{"formula": "WZnN2", "sg": "P6_3mc", "case": "temperature: 300", "xc": "r²SCAN", "remark": "without scattering by electrons", "largest principal value of the r2SCAN BTE lattice thermal conductivity tensor at 300 K [W m-1 K-1]": 30.08, "mean κ_lat at 300 K with no phonon–isotope scattering (r2SCAN phonon BTE) [W m-1 K-1]": 25.13, "lattice thermal conductivity κa at 300 K from r2SCAN BTE calculations [W m-1 K-1]": 30.08, "lattice thermal cond. κ_latt ∥ b (T = 300 K, r2SCAN, Boltzmann eq.) [W m-1 K-1]": 30.08, "c-axis lattice thermal conductivity at 300 K from the Boltzmann transport equation with r2SCAN [W m-1 K-1]": 12.13}
{"formula": "ZrHf2B2C2", "sg": "R3m", "xc": "r²SCAN", "G-modulus [GPa]": 205, "modulus of elasticity [GPa]": 480}
{"formula": "Be7MgTe8", "sg": "Cmc2_1", "xc": "r2SCAN+rVV10", "formation energy from the elements [eV atom⁻¹]": -0.5}
{"formula": "Ge2Si", "sg": "P4_2/ncm", "xc": "r²SCAN", "G-modulus [GPa]": 51, "modulus of elasticity [GPa]": 125}
{"formula": "Rb2As3", "sg": "Fddd", "case": "(113) facet", "xc": "r²SCAN", "surface energy [J/m^2]": 0.2}
{"formula": "BiAc2O2", "sg": "Cmce", "xc": "r²SCAN", "formation energy from the elements [eV atom⁻¹]": -2.9}
{"formula": "Nb2CdTl4O8", "sg": "P-1", "xc": "r2SCAN with independent particles and HSE06's gap, where absorption reaches 1 per μm", "threshold energy hν for an absorption coefficient of 1 per micron [eV]": 3.55}
{"formula": "TaAu2CuTe4", "sg": "P3_1", "xc": "AMSET without the carriers' screening of phonons (r2SCAN's bands fitted to HSE06's, with spin-orbit coupling)", "fraction of electron scattering due to polar phonons in the pure crystal at 600 K [%]": 81, "ratio of the maximum n-type power factor along the best axis to the worst-axis power factor at the same carrier concentration (AMSET, 600 K)": 1.2, "maximum n-type power factor along the best axis at 600 K (AMSET) [μW/(cm K²)]": 6.3, "electron conductivity σn at 600 K (10¹⁹ electrons/cm³, AMSET) [S/cm]": 4, "electron mobility at n = 10¹⁹ cm⁻³ and 600 K (AMSET) [cm²/(V s)]": 3}
{"formula": "BaN4", "sg": "Pnma", "xc": "r2SCAN, for the best-conducting or the mean polarisation", "lowest plasmon energy ħω_p (highest-conductivity or averaged polarization) [eV]": 3.31}
{"formula": "Mg2Si5As8", "sg": "P-4", "xc": "r²SCAN", "crystallographic density Dx [g/cc]": 3.81, "ΔE vs. competing phases [meV per atom]": 149, "cohesive energy of the solid [eV atom⁻¹]": 3.45}
{"formula": "Pb3As2O8", "sg": "P2_1/c", "case": "temperature: 900, bands: hse06, carriers: electrons, doping: 19", "xc": "r2SCAN's bands fitted to HSE06's (with spin-orbit coupling)", "input bandgap (HSE06+SOC) [eV]": 4.42}
{"formula": "Cd2ZnI6", "sg": "Cm", "xc": "Meep, on r2SCAN with the gap of HSE06", "wire-grid polarizer extinction ratio at 193 nm [dB]": 37.2, "wire grid polarizer transmission (193 nm) [%]": 23}
{"formula": "Ga4Si3P3N13", "sg": "P-43n", "xc": "r²SCAN", "G-modulus [GPa]": 111, "modulus of elasticity [GPa]": 277}
{"formula": "9R-Si", "xc": "r²SCAN", "formation energy from the elements [eV atom⁻¹]": 0.0}
{"formula": "HgBr2", "sg": "Fd-3m", "measured": "HgBr2 (Cmc21): formation enthalpy = -170.7 kJ/mol (298 K)", "xc": "r2SCAN+rVV10", "formation energy from the elements [eV atom⁻¹]": -0.5}
{"formula": "Bi4As4O11S", "sg": "Pc", "xc": "r2SCAN+D4", "remark": "without LO-TO splitting", "ω_max(Γ) [cm⁻¹]": 741}
{"formula": "NaLiTe", "sg": "P4/nmm", "xc": "HSE06", "computed minimum vertical gap between the valence and conduction bands [eV]": 3.13, "bandgap calculated with spin–orbit coupling (SOC) [eV]": 2.85, "crystallographic density Dx [g/cc]": 3.50, "ΔE vs. competing phases [meV per atom]": -14}
{"formula": "ordered MgSn0.75Ge0.25N2", "sg": "Pm", "xc": "r2SCAN+rVV10", "magnetic moment per atom [μB/atom]": 0.0}
{"formula": "BeSiS3", "sg": "C2221", "xc": "r²SCAN", "crystallographic density Dx [g/cc]": 2.43, "ΔE vs. competing phases [meV per atom]": 54, "cohesive energy of the solid [eV atom⁻¹]": 4.36}
{"formula": "GaZnBO4", "sg": "R3", "xc": "HSE06", "computed minimum vertical gap between the valence and conduction bands [eV]": 5.06}
{"formula": "CsZnF3", "sg": "P63/mmc", "xc": "r²SCAN", "compression modulus [GPa]": 67}
{"formula": "PdBaS2", "sg": "Cmcm", "xc": "strained cells' levels (r2SCAN, without spin-orbit coupling)", "deformation potential constant E1 for electrons [eV]": 3.0}
{"formula": "Ga3Mo2Ta7", "sg": "P4_2/mmc", "case": "(201) facet", "xc": "r²SCAN", "surface energy [J/m^2]": 2.4}
{"formula": "Sn3Sb4", "sg": "R-3m", "case": "(10-17) surface", "xc": "r2SCAN+rVV10", "work function φ [eV]": 4.4}